DFT results

Task: estimate the DD-PBE0 on HSE06 geometries result for S on N's site next to Zr on Al's site in wurtzite AlN (P63mc) (charge +1, spin 1/2, about Cs symmetry, nucleus: Al with 4 N at 1.86 to 1.96 Å, 2.84 Å from the atom with the most spin).
Answer: e²qQ/h of ²⁷Al -5.50 MHz and N↑ − N↓ in the atom's Voronoi cell 0.018 electrons